Simulation summary

With B3LYP-D4/C-PCM with no outer waters, we obtain for the [In(C$_{7}$H$_{6}$N$_{2}$)(OH)(H$_{2}$O)$_{4}$]²⁺ complex in water (octahedral, singlet, ligand bound by 1 ring N, protonated at ring N; ligand, in any protonation state: benzimidazole) a bond length d(In–N) to the ligand's ring donor atom of 2.174 angstrom, an In–OH distance of 2.050 angstrom, a min. In–water bond length of 2.275 angstrom and a max. indium–water bond length r(In–O$_{w}$) of 2.289 angstrom.